Computed values

With PBEsol, we obtain for the SnAuNi2(001) surface in Cmcm (slab thickness = 6.5 Å) a density of states within about 0.2 eV of the Fermi level of 0.662 states/eV per atom.
Calculations on the (110) surface of Cr in Im-3m (6.0 Å film) with PBEsol (remark: doubtful) yield a surface energy of 3.67 J/m². As measured, Cr (Im-3m) has a mean surface energy of 2.3 J/m² (solid-vapor, at the melting point).
Calculations on a nanosheet of ordered GaTe0.25Se0.25S0.5 with HSE06 yield an ionization energy of 6.17 eV.
With SevenNet-0 (machine-learned potential), we obtain for TaW2Mo2 in I4/mmm an elastic constant C44 of 16.33 GPa.
With AM05, we obtain for a nanosheet of PbZn2GeO4 (remark: doubtful: the cell and its end members may not have kept one structure) an energy of mixing from ZnPbO2 and ZnGeO2 as such sheets of -30.61 meV/atom.
Calculations on a neutral Si vacancy (next to 1 Mo, 5 Si and 4 W) in W3Mo2Si10 in C2/m (30-atom cell, from the pure elements) with SCAN (remark: doubtful: it includes the strain energy of another functional's geometry) yield a formation energy of 3.05 eV.
With PBE, we obtain for ordered Sc0.8In0.2N in I4/mmm (remark: doubtful: the gap is so narrow that the bands may be inverted) an electron effective mass of 0.25 electron masses.
Calculations on a neutral vacancy on the selenium sublattice (VSe) in ordered ZnS0.5Se0.5 in R3m (28-atom supercell, referenced to the pure elements) with PBEsol yield a formation energy of 3.10 eV.
With PBEsol, we obtain for the Na2S(001) surface in Pnma (slab thickness = 4.2 Å) a surface energy of 0.33 J/m².
Calculations on a neutral vacancy on the oxygen sublattice (VO) (site 4 of 8) in ordered Hf0.25Zr0.25Ti0.5O2 in Pm (24-atom host supercell) with HSE06 yield a computed widest gap near the Fermi level of 3.725 eV and a computed gap between filled and empty levels of 0.982 eV.
Calculations on the BeSiP2(11-20) surface in R3m (slab thickness = 10.8 Å) with PBEsol (remark: doubtful: the gap is so narrow that the bands may be crossed or inverted) yield a computed band gap of 0.12 eV.
Calculations on the (11-20) surface of GaAlAsBi in R3m (6.3 Å film) with LDA yield a density of states within about 0.2 eV of the Fermi level of 0.183 states/eV per atom.
With PBE+D3(BJ), we obtain for a nanosheet of ordered W0.5Mo0.5SSe in Cm (1-layer slab) (remark: doubtful) an electron effective mass of 0.59 electron masses.
With HSE06, we obtain for the (11-20) surface of ZnInAlS4 in R3m (5.9 Å film) (remark: doubtful: the cells may differ in a second way, such as a distortion that only some of them made, so their differences needn't come from the stated change) an ionization energy of 6.57 eV.
With SevenNet-l3i5 (machine-learned potential), we obtain for the MoTi3N2(100) surface in Imm2 (slab thickness = 6.2 Å) a surface energy of 1.72 J/m².
With LDA, we obtain for the ordered Ga0.2Al0.8N(100) surface in C2/m (slab thickness = 16.8 Å) a computed band gap of 0.00 eV.
Calculations on a substitutional germanium impurity at the phosphorus site (GeP) (site 1 of 2) in ordered AlP0.5As0.25Sb0.25 in R3m (1 out of 8) with PBE yield a computed widest gap near the Fermi level of 0.531 eV and a computed gap between filled and empty levels of 0.000 eV.
Calculations on a neutral vacancy on the oxygen sublattice (VO) (site 2 of 6) in ordered Hf0.75Zr0.25O2 in Amm2 (24-atom host supercell) with PBE yield a largest shift of a host atom of 0.090 Å.
Calculations on TaSb2 in C2/m with PBEsol yield a density of states within about 0.2 eV of the Fermi level of 0.135 states/eV per atom.
Calculations on the (110) surface of TaRu2Al in P4/mmm (6.5 Å film) with PBEsol yield a work function of 4.76 eV.
With PBEsol, we obtain for Al substituting for Si in TiTaSi2 in P-6m2 (1 in 18) a substitution energy of 0.42 eV.
With rev-vdW-DF2, we obtain for the Cu2LaGe2(100) surface in I4/mmm (slab thickness = 4.2 Å) (remark: doubtful) a density of states within about 0.2 eV of the Fermi level of 0.362 states/eV per atom.
Calculations on the Ta2O5(001) surface in C2/m (slab thickness = 13.8 Å) with LDA yield a mean distance to the nearest neighbour of 1.894 Å, a distance between the film's outermost nuclei of 12.44 Å and a shortest distance between two atoms of 1.845 Å.
Calculations on a nanosheet of BiSb3Se4Te2 in Pm (2-layer stack) with PBE+D3(BJ) yield a mean distance to the nearest neighbour of 2.853 Å, a height between the outermost atoms of 16.84 Å and a mean spacing of the layers of 9.627 Å.